Calculated properties

CaMgS2 (space group Cmcm) was studied in DFT (PBEsol) (remark: doubtful), where its mh* (harmonic average over directions) equals 0.497 m_e.
half-Heusler ZrPdGe (space group F-43m) was studied in DFT (PBEsol), where its mh* (harmonic average over directions) equals 0.524 m_e, its G_VRH equals 59.37 GPa, its E_Hill equals 156.7 GPa, its C11 equals 200.9 GPa and its C12 equals 117.3 GPa.
Within DFT (PBEsol), LiLuNiSn (space group F-43m) is found to have a mh* (harmonic average over directions) of 0.280 m_e, a G_VRH of 66.78 GPa, an E_Hill of 162.3 GPa, a C11 of 166.1 GPa and a C12 of 59.31 GPa.
YInAl2N4 (space group I-4) was studied in r2SCAN meta-GGA (remark: doubtful), where its mh* (harmonic average over directions) equals 1.350 m_e.
Within LAK, Be2Cd3Se5 (space group R3m) is found to have a mh* (harmonic average over directions) of 0.418 m_e.
SrLiBi (space group P63/mmc) was studied in optB88-vdW, where its mh* (harmonic average over directions) equals 0.108 m_e, its G_VRH equals 26.76 GPa, its E_Hill equals 62.85 GPa, its C11 equals 76.61 GPa and its C12 equals 13.46 GPa.
Na2SrGeBr6 (space group R3) was studied in r2SCAN+rVV10+SOC (remark: doubtful), where its mh* (harmonic average over directions) equals 2.469 m_e.
RbAlGeBr6 (space group P312) was studied in MS0 (remark: doubtful), where its mh* (harmonic average over directions) equals 4.843 m_e.